free-standing α-Al2O3(01-12) slab (corundum, R-3c) with 8 cation layers, indexed on a 4.8 × 4.8 × 13.0 Å cell, at -2% biaxial strain, bare | r²SCAN+rVV10 (remark: not checked against measurements) | in-plane stress along the 4.66 Å cell edge in the bulk crystal at the same strain (tensile positive) -10.51 GPa | in-plane stress perpendicular to the 4.66 Å cell edge in the bulk crystal at the same strain (tensile positive) -10.69 GPa | absolute in-plane shear stress of the equally strained bulk along the 4.66 Å lattice vector 0.01 GPa | surface stress along the 4.66 Å cell edge (tensile positive) 0.17 N/m | surface stress perpendicular to the 4.66 Å cell edge (tensile positive) 1.25 N/m | absolute off-diagonal component of the surface stress tensor, with one axis along the 4.66 Å cell edge 0.00 N/m
SiOCH model surface of methylated a-SiO2 (2.8 Si-CH3/nm², 1.4 OH/nm²), reaction O-H* + MoO2Br2 → O-MoO2Br* + HBr, 1.45 nm² cell, gas at 10 Pa | transition-state theory on rev-vdW-DF2//r²SCAN+rVV10 (remark: this method missed its lab check on sticking probabilities; one patch of a glass that a learned potential made; the slab may have a lower form) | log10 of the net rate per site in s⁻¹ at 150 °C, ignoring competing reactions -3.8 | log10 of the net rate per site in s⁻¹ at 250 °C, ignoring competing reactions -3.3 | log10 of the net rate per site in s⁻¹ at 350 °C, ignoring competing reactions -3.0 | log10 of the net rate per site in s⁻¹ at 450 °C, ignoring competing reactions -2.7
rutile TiO2 with 2 Ga for Ti and 1 O vacancy in 8 formula units, lowest arrangement found, (101) film clamped to the lattice of IrO2, space group P1 | r²SCAN+rVV10 (remark: not checked against measurements; for one orientation of the dopants) | CN_eff(Ti) 5.7 | largest deviation of Ti from its ideal lattice site 0.30 Å | largest deviation of O from its ideal lattice site 0.25 Å
an O vacancy near the interface of HfO2/SiO2 on Si(001), 0.3 Å into the Si from interface 1, the upper (001) face of Si against SiO2, total charge 0, reaction: Si-Si + HF → Si-F + H-Si | RPBE (remark: one path at one site in one model; not checked against measurements) | E_a (forward) 1.08 eV | reverse energy barrier 1.55 eV | reaction energy (negative = exothermic) -0.48 eV
the gas-phase dissociative electron attachment e⁻ + SbO2 → SbO + O⁻ | B2GP-PLYP-D3(BJ)//ωB97X-D3(BJ) (remark: not checked against measurements) | thermochemical reaction threshold ΔE(0 K) 1.51 eV
H transfer from adsorbed CH3CH2OH to adsorbed acac, giving Hacac* + CH3CH2O*, on Rh(111), Hacac: acetylacetone (enol), acac: acetylacetonate | RPBE//rev-vdW-DF2 (remark: a lower minimum lies just before the saddle) | activation barrier with respect to the separately adsorbed reactants 0.30 eV
O dangling bond with a single Hf back neighbor near the interface of an amorphous HfO2 film on monolayer MoS2, 2.0 Å into the amorphous HfO2 from interface 1 | r²SCAN+rVV10 (remark: one site in one model; a metastable level in HSE06; the same calculation in HSE06 missed its lab check) | +1/0 transition energy above the valence-band top of single-layer MoS2 0.27 eV | 0/-1 transition energy above the valence-band top of single-layer MoS2 0.58 eV
single Cu adatom on Mo(110) with 0.25 ML Ge substituted into the top layer | PBEsol (remark: the same calculation in r2SCAN+rVV10 missed its lab check on metal adatoms; the added element's arrangement is assumed) | adatom binding energy relative to the free atom (negative = bound) -3.441 eV
amorphous InGaZnO4, O atom (bonded to 1 In, 1 Ga and 2 Zn; 2.65 Å from the defect) at an O vacancy (charge +2; the missing O was bonded to 1 In, 1 Ga and 2 Zn; nearest metals Zn at 1.9 Å, Ga at 2.4 Å, Zn at 2.5 Å, In at 2.6 Å and Ga at 3.4 Å) | HSE06 on r²SCAN geometries (remark: such values missed their lab check; a learned potential made the glass; includes a lasting rearrangement of the glass; the sign means little, as η is near 1) | ¹⁷O QCC (C_Q) 3.33 MHz
formation of MoCl4* and Cl* from MoCl5* on the Mo/N-terminated β-Mo2N(001) slab | rev-vdW-DF2 (remark: this method puts whole depositions too far uphill) | reaction energy with each species adsorbed separately -0.90 eV
N replacing O in amorphous HfO2 between tungsten (110) electrodes, 1.1 Å from the electrode's outer plane at interface 1, at a site bonded to 1 Hf + 3 W, 8.8×10¹³ per cm² | PBEsol (remark: one site in one model; not checked against measurements) | E_f(E_F,electrode) relative to molecular N2 and molecular O2 1.69 eV
the reaction SiH2OC(CH3)(CHC(CH3)(O))* → acac* + SiH2* on Ni/Si-terminated NiSi(111), acac: acetylacetonate | rev-vdW-DF2 (remark: this method missed its lab check; a lower path, on which other bonds change too, may exist) | forward activation barrier from the adsorbed reactant 0.98 eV